r²SCAN gives substitutional P on the C site at the C-core 90° Shockley partial in the basal plane of silicon carbide (SiC) [P63mc] (4H polytype, Burgers vector 1/3⟨1-100⟩, line along ⟨11-20⟩, glide plane (0001), core structure: glide set, with the single-period reconstruction, one defect per 12.3 Å of line) a nearest-neighbor distance of P at the dislocation core, charge state +1 of 1.85 Å, a Löwdin atomic charge of P at the dislocation core (defect charge state +1) of 0.19 e, a distance from the dislocation core center to the most stable site, q = +1 of 0.7 Å and an excess Voronoi volume, in the undecorated dislocation core, of the lowest-energy site for defect charge +1 of -6.0 %.